Experiment gives Ta2C (hexagonal) a density of 15.1 g/cm³ (298 K) and a cohesive energy of 8.58 eV per atom (atomization energy from thermochemical data at 298 K). r2SCAN predicts that orthorhombic ditantalum carbide (Pbcn) has a density ρ of 15.02 g/cm³, an energy relative to competing phases of 51 meV atom⁻¹, a cohesive energy of 8.49 eV/atom and a total density of states (TDOS) at EF of 0.28 per eV per atom.
r2SCAN gives SrCaS2 (P4/mmm) a density ρ of 3.13 g/cm³, an energy relative to competing phases of 32 meV atom⁻¹ and a cohesive energy of 4.88 eV/atom.
r2SCAN gives cubic Ca₃AsCl₃ (Pm3̄m) a density ρ of 2.64 g/cm³, an energy relative to competing phases of -24 meV atom⁻¹ and a cohesive energy of 4.17 eV/atom.
r2SCAN+U predicts that triclinic Fe₁₇O₁₈ (P1̄) has a density ρ of 5.67 g/cm³ and an energy relative to competing phases of 32 meV atom⁻¹.
Measurements on NaSCN (Pnma) find a density of 1.73 g/cm³ (rhombic, 293 K). r2SCAN predicts that orthorhombic sodium sulfocyanate (Pnma) has a density ρ of 1.79 g/cm³, an energy relative to competing phases of 60 meV atom⁻¹ and a cohesive energy of 4.56 eV/atom.
r2SCAN+rVV10 gives NbTe4Br (C2/c) a density ρ of 6.14 g/cm³, an energy relative to competing phases of 18 meV atom⁻¹ and a cohesive energy of 3.46 eV/atom.
r2SCAN+rVV10 predicts that CaMnC (P4/nmm) has a density ρ of 3.66 g/cm³, an energy relative to competing phases of 47 meV atom⁻¹, a cohesive energy of 4.58 eV/atom and a total density of states (TDOS) at EF of 0.25 per eV per atom.
In the lab, CaAl2O4 (orthorhombic) shows a density of 2.98 g/cm³ (single crystal). r2SCAN predicts that monoclinic calcium monoaluminate (P2₁/m) has a density ρ of 3.48 g/cm³, an energy relative to competing phases of 13 meV atom⁻¹ and a cohesive energy of 6.26 eV/atom.
r2SCAN predicts that tetragonal Mn₂CoSi (I4̄m2) has a density ρ of 7.05 g/cm³, an energy relative to competing phases of 93 meV atom⁻¹, a cohesive energy of 4.26 eV/atom and a total density of states (TDOS) at EF of 0.24 per eV per atom.
r2SCAN predicts that Ti3Sn2O10 (Cmm2) has a density ρ of 5.40 g/cm³, an energy relative to competing phases of 36 meV atom⁻¹ and a cohesive energy of 5.97 eV/atom.
r2SCAN+rVV10 predicts that orthorhombic CuGaSnS₄ (Imma) has a density ρ of 4.73 g/cm³, an energy relative to competing phases of 36 meV atom⁻¹ and a cohesive energy of 3.87 eV/atom.
r2SCAN predicts that Fe2Cd (Fd-3m) has a density ρ of 8.40 g/cm³, an energy relative to competing phases of 249 meV atom⁻¹, a cohesive energy of 3.22 eV/atom and a total density of states (TDOS) at EF of 0.71 per eV per atom.
r2SCAN gives hexagonal GaHf₃N₂ (P6₃/mmc) a density ρ of 12.37 g/cm³, an energy relative to competing phases of 67 meV atom⁻¹, a cohesive energy of 6.66 eV/atom and a total density of states (TDOS) at EF of 0.48 per eV per atom.
r2SCAN predicts that orthorhombic ZrMnSi (Pnma) has a density ρ of 6.10 g/cm³ and a cohesive energy of 5.23 eV/atom.
Measurements on Ni (Fm-3m) find a density of 8.9 g/cm³ (fcc, 298 K) and a cohesive energy of 102.8 kcal/mol, or 4.458 eV per atom (298 K). r2SCAN predicts that nickel has a density ρ of 9.27 g/cm³, an energy relative to competing phases of 0 meV atom⁻¹, a cohesive energy of 4.65 eV/atom and a total density of states (TDOS) at EF of 1.18 per eV per atom.
rev-vdW-DF2 predicts that monoclinic Sb₂TeSe₂ (C2/m) has a density ρ of 5.97 g/cm³ and an energy relative to competing phases of 16 meV atom⁻¹.
r2SCAN predicts that cubic NaLaRuH₆ (F4̄3m) has a density ρ of 4.61 g/cm³, an energy relative to competing phases of -118 meV atom⁻¹ and a cohesive energy of 3.41 eV/atom.
r2SCAN gives SrPd2Bi2 (P21/m) a density ρ of 9.33 g/cm³, an energy relative to competing phases of -21 meV atom⁻¹, a cohesive energy of 3.54 eV/atom and a total density of states (TDOS) at EF of 0.42 per eV per atom.
r2SCAN+rVV10 predicts that BaSe2S (P-421m) has a density ρ of 4.96 g/cm³, an energy relative to competing phases of 52 meV atom⁻¹ and a cohesive energy of 3.91 eV/atom.
Experiment gives Mn2FeSbO6 (ilmenite type, R-3) a density of 5.63 g/cm³. r2SCAN gives Mn2FeSbO6 (P21/c) a density ρ of 5.93 g/cm³, an energy relative to competing phases of 75 meV atom⁻¹ and a cohesive energy of 4.81 eV/atom.
r2SCAN gives trigonal La₂Al₇ (P3̄m1) a density ρ of 4.06 g/cm³, an energy relative to competing phases of 33 meV atom⁻¹, a cohesive energy of 4.06 eV/atom and a total density of states (TDOS) at EF of 0.34 per eV per atom.
r2SCAN+U predicts that triclinic CuV₆O₁₅ (P1) has a density ρ of 3.86 g/cm³, an energy relative to competing phases of 17 meV atom⁻¹ and a total density of states (TDOS) at EF of 0.21 per eV per atom.
r2SCAN gives Sc3PtAl3Si2 (P-62m) a density ρ of 5.04 g/cm³, an energy relative to competing phases of -41 meV atom⁻¹, a cohesive energy of 5.14 eV/atom and a total density of states (TDOS) at EF of 0.41 per eV per atom.
rev-vdW-DF2 gives orthorhombic InAsS₃ (Cmc2₁) a density ρ of 4.33 g/cm³ and an energy relative to competing phases of 10 meV atom⁻¹.